{"compound": "CrFe3PtNi", "space_group": "Pm", "method": "MACE-MPA-0 (machine-learned potential)", "lowest zone-centre optic mode frequency (negative when imaginary) [cm^-1]": 60.57}
{"compound": "MgPb₃S₄", "space_group": "R-3m", "method": "PET-OMAD-S (machine-learned potential)", "lowest zone-centre optic mode frequency (negative when imaginary) [cm^-1]": 39.39}
{"compound": "C₂H₈CdI₂N₄Se₂", "space_group": "P2₁/c", "method": "SevenNet-l3i5+D3(BJ) (machine-learned potential)", "lowest zone-centre optic mode frequency (negative when imaginary) [cm^-1]": 17.80}
{"compound": "Mn2IrNi3Ga2", "space_group": "P-4m2", "method": "DFT (LDA)", "lowest zone-centre optic mode frequency (negative when imaginary) [cm^-1]": 122.0}
{"compound": "Au₄Ni", "space_group": "I4/mmm", "method": "EAM (force field)", "lowest zone-centre optic mode frequency (negative when imaginary) [cm^-1]": 52.94}
{"compound": "Sr3Bi2S4Te2", "space_group": "R-3m", "method": "SevenNet-l3i5+D3(BJ) (machine-learned potential)", "lowest zone-centre optic mode frequency (negative when imaginary) [cm^-1]": 27.47}
{"compound": "TiNi5", "space_group": "C2/m", "method": "PET-OMat-S (machine-learned potential)", "lowest zone-centre optic mode frequency (negative when imaginary) [cm^-1]": 163.0}
{"compound": "LaNiAs₂", "space_group": "P4/nmm", "method": "MACE-MPA-0 (machine-learned potential)", "lowest zone-centre optic mode frequency (negative when imaginary) [cm^-1]": -137.2}
{"compound": "ordered Sn₀.₅Si₀.₅O₂", "space_group": "F-43m", "method": "SevenNet-l3i5 (machine-learned potential)", "lowest zone-centre optic mode frequency (negative when imaginary) [cm^-1]": -116.2}
{"compound": "HfGeO4", "space_group": "Cmmm", "method": "MACE-MPA-0 (machine-learned potential)", "lowest zone-centre optic mode frequency (negative when imaginary) [cm^-1]": 134.4}
{"compound": "FrK₂Cu₃Sb₂", "space_group": "R-3m", "method": "PET-MAD-S 1.6 (machine-learned potential)", "lowest zone-centre optic mode frequency (negative when imaginary) [cm^-1]": -42.79}
{"compound": "SrRhCl6", "space_group": "R-3m", "method": "DFT-PBEsol", "lowest zone-centre optic mode frequency (negative when imaginary) [cm^-1]": -37.50}
{"compound": "CoRu2Pd", "space_group": "P4/mmm", "method": "DFT-PBEsol", "lowest zone-centre optic mode frequency (negative when imaginary) [cm^-1]": 131.2}
{"compound": "TaWRuNi5", "space_group": "Amm2", "method": "MACE-MPA-0 (machine-learned potential)", "lowest zone-centre optic mode frequency (negative when imaginary) [cm^-1]": 75.81}
{"compound": "ScTi₂N₃", "space_group": "P-3m1", "method": "PET-OMAD-S (machine-learned potential)", "lowest zone-centre optic mode frequency (negative when imaginary) [cm^-1]": 212.6}
{"compound": "hexalithium uranate", "space_group": "R-3m", "system": "+3% biaxial strain in the (0001) plane", "method": "r²SCAN+D4", "lowest zone-centre optic mode frequency (negative when imaginary) [cm^-1]": 78.77, "average ε_∞": 3.029, "n_∞ (orientational average)": 1.740, "birefringence Δn (n_e − n_o)": -0.082}